| formula | space group | system | theory | result |
|---|---|---|---|---|
| Nb2Co3Ir | No. 166 | - | RPA@r²SCAN | E_form -0.2 eV/atom |
| PbCdSe2 | No. 156 | - | DFT (PBEsol) | mean atomic volume 33 Å³/atom |
| TiTaCu5Pt | Pmm2 | - | DFT (PBEsol) | mean atomic volume 13 Å³/atom |
| C13H12N2O2 | No. 2 | (001) biaxial strain, ε = +0.8% | r²SCAN+D3(BJ) | computed energy band gap 2.5 eV |